Calculations on an isolated pair of neutral Cl and Ta atoms (lowest electronic state found, relative to the separate atoms) with scalar-relativistic ωB97M-V (remark: not checked against measurements; lacks spin-orbit coupling, which matters here) yield a pair potential V(r) at r = 1.6 Å of 5.670 eV, a pair potential V(r) at r = 1.8 Å of -1.004 eV and a pair potential V(r) at r = 2 Å of -3.597 eV.